Formula & Case & Functional & Remark & Highest occupied level of the slab (after the step, with any gaseous product gone, relative to vacuum) [eV] & Lowest unoccupied level of the slab (after the step, with any gaseous product gone, relative to vacuum) [eV] & Change in the cell's outward dipole (after the step, with any gaseous product gone, from the surface before the step) [e Å] \\
\hline
(101) surface of α-cristobalite SiO$_{2}$ at a coverage of 4.9 NH$_{2}$ nm⁻² & reaction N-H* + GaMe3 → N-GaMe2* + CH4 (first ligand exchange), in-plane supercell area of 1.63 nm² & r2SCAN+rVV10 & the surface is metastable, as it has a lower form & -5.91 & -0.68 & -0.11 \\